According to BEEF-vdW, CoTa3W2 (Cmmm) (at the lattice parameters of Ta3W2Mo) has a net magnetic moment μ of 0.2 μB/atom.

At the r²SCAN+rVV10 level, L10 NiPt shows a volume of 13 Å³/atom.